Computed values

Ga₂La₄O₉ cuspidine; r2SCAN meta-GGA; bulk modulus B: 116 GPa
WMg₃O₆ (space group P2₁/c, monoclinic); HSE06 hybrid DFT; formation energy from the elements: -2.53 eV atom⁻¹
hcp Sc (space group P6₃/mmc, hexagonal); Meep, on r2SCAN; extinction ratio of the wire-grid polariser at a wavelength of 248 nm: 9.4 dB; wire-grid polarizer transmittance at 248 nm: 35 %
CuYBaSe₃ (space group Cmcm, orthorhombic); ensemble Monte Carlo (on r2SCAN's valleys corrected by HSE06); average electron velocity over the first 50 nm at 100 kV/cm: 0.78 10⁷ cm/s; electron drift velocity at 100 kV/cm: 0.87 10⁷ cm/s
ordered Ga₀.₂₅Al₀.₇₅N (space group Pm, monoclinic); DD-r2SCANH with spin-orbit coupling; DD-r²SCANH Eg(min. direct) − Eg(fundamental): 0.00 eV
In₂GeTe₆ (space group C2/c, monoclinic); r2SCAN+rVV10; bulk modulus B: 16 GPa
BaIrIn4 (space group Pmma); rev-vdW-DF2; formation energy from the elements: -0.37 eV atom⁻¹
Rh₂SrO₄ (space group Pnma, orthorhombic); r2SCAN meta-GGA; theoretical density: 7.38 g cm⁻³; E_compound − E_competing phases: -36 meV per atom; cohesive energy (E_coh): 5.04 eV atom⁻¹